Computed values

Task: estimate the r2SCAN result for Ba2Ga4SnZn3 in P-4m2.
Answer: L* 80, CIELAB a* -1, colour coordinate b* -2 and CIE 1976 a,b chroma 2